Simulation summary

Task: estimate the r2SCAN meta-GGA result for Sc5Ag (P4/mmm).
Answer: net magnetic moment μ 0.19 μB/atom

Q: What does r2SCAN meta-GGA give for Rb2Cu(SO4)2·6H2O (P21/c)?
A: The conduction-band density-of-states effective mass is 14 m₀, the CB effective density of states at room temperature is 1.3e+21 per cm³, the spacing of the two lowest conduction bands in the spin channel of the CBM is 0.00 eV, the exchange splitting between the conduction band minima of the two spin channels is 3.07 eV, the valence band DOS mass is 13 m₀ and the 300 K effective density of valence-band states N_V is 1.2e+21 per cm³.